optB88-vdW//rev-vdW-DF2 predicts that the reaction RhCl3* → RhCl2* + Cl* on Al/Rh-terminated RhAl(110) precovered with 7.9 CH3 per nm² (1.01 nm² cell) (remark: the same calculation in rev-vdW-DF2 missed its lab check on clean surfaces' barriers; any barrier to entering the layer is left out) has a transition-state level on the energy profile, with the gas-phase reactant as zero of -1.38 eV.